With PBE, we obtain for the (100) surface of NiCuAl2 [Imm2] (5.5 Å film) (remark: doubtful: it includes the strain energy of another functional's geometry) a surface energy of 1.37 J/m2. Calculations on the (0001) facet of corundum (aluminum(III) oxide) (t_film = 4.4 Å) with PBEsol (remark: doubtful: it includes the strain energy of another functional's geometry) yield a surface energy of 1.88 J/m2. When Al2O3 (R-3c) is measured, the mean surface energy is 1 J/m² (from equilibrium with liquid nickel, sessile drop). Calculations on the (10-10) surface of SrCa2F6 [P-3m1] (13.6 Å film) with PBEsol yield a surface energy of 0.73 J/m2. With PET-OMat-S (machine-learned potential), we obtain for the (001) facet of NbVSe4 [P2_1/c] (t_film = 8.6 Å) a surface energy of 0.51 J/m2. Calculations on the (11-20) facet of HgKAs [P6_3/mmc] (t_film = 4.5 Å) with PET-MAD-S 1.6 (machine-learned potential) yield a surface energy of 0.36 J/m2. With LDA, we obtain for the (10-10) facet of Sc2InN3 [P-3m1] (t_film = 8.4 Å) (remark: doubtful: it includes the strain energy of another functional's geometry) a surface energy of 2.98 J/m2. Calculations on the (11-20) facet of ordered Ga0.5Al0.5N [R3m] (t_film = 9.4 Å) with r2SCAN+rVV10 (remark: doubtful: it includes the strain energy of another functional's geometry) yield a surface energy of 2.48 J/m2. With PBE, we obtain for the (010) surface of Co4HfZrSi4 [C2/m] (5.6 Å film) a surface energy of 2.54 J/m2. Calculations on the (001) facet of face-centered cubic elemental ruthenium (t_film = 3.7 Å) with r²SCAN (remark: doubtful: it includes the strain energy of another functional's geometry) yield a surface energy of 3.15 J/m2. Calculations on the (100) facet of NiLaBP [P4/nmm] (t_film = 10.1 Å) with PBE (remark: doubtful: it includes the strain energy of another functional's geometry) yield a surface energy of 1.16 J/m2. Calculations on the (010) facet of FeB-type titanium monosilicide (t_film = 5.5 Å) with PW91 (remark: doubtful: it includes the strain energy of another functional's geometry) yield a surface energy of 1.93 J/m2. With MACE-MPA-0 (machine-learned potential), we obtain for the (100) facet of ordered Sc0.8In0.2N [C2/m] (t_film = 9.2 Å) a surface energy of 2.75 J/m2. With PBE, we obtain for the (010) facet of brookite titanium(IV) oxide (t_film = 4.6 Å) a surface energy of 0.59 J/m2. Measurements on TiO2 (brookite, Pbca) find a mean surface energy of 1 J/m² (calorimetry). With PET-MAD-S 1.6 (machine-learned potential), we obtain for the (0001) facet of corundum-type diindium trioxide [R-3c] (t_film = 7.4 Å) a surface energy of 1.32 J/m2. With PET-MAD-S 1.6 (machine-learned potential), we obtain for the (11-20) facet of ordered Hf0.5Zr0.5N [P-6m2] (t_film = 7.9 Å) a surface energy of 2.68 J/m2. Calculations on the (11-20) facet of InAlO3 [R3c] (t_film = 10.4 Å) with PBE+D3(BJ) (remark: doubtful: it includes the strain energy of another functional's geometry) yield a surface energy of 1.59 J/m2. With EAM (force field), we obtain for the (110) facet of Zr2Cu [C2/m] (t_film = 9.0 Å) a surface energy of 1.39 J/m2. Calculations on the (100) facet of matlockite (PbFCl) [P4/nmm] (t_film = 4.1 Å) with RPBE yield a surface energy of 0.14 J/m2. With PBEsol, we obtain for the (110) facet of B2 RhMg (t_film = 13.1 Å) a surface energy of 1.72 J/m2. Calculations on the (100) facet of NiCoSi2 [Pmn2_1] (t_film = 7.9 Å) with PET-OMAD-S (machine-learned potential) yield a surface energy of 2.31 J/m2. With PBE, we obtain for the (110) facet of α-zinc(II) chloride (t_film = 8.3 Å) a surface energy of 0.21 J/m2. Calculations on the (001) facet of epsilon-iron monosilicide [P2_13] (t_film = 11.1 Å) with r2SCAN+rVV10 (remark: doubtful) yield a surface energy of 3.03 J/m2. With PBE, we obtain for the (010) facet of K5RbCl6 [C2/m] (t_film = 13.4 Å) (remark: doubtful: it includes the strain energy of another functional's geometry) a surface energy of 0.26 J/m2. With MACE-MPA-0 (machine-learned potential), we obtain for the (11-20) facet of AlAg [R-3m] (t_film = 8.9 Å) a surface energy of 0.86 J/m2.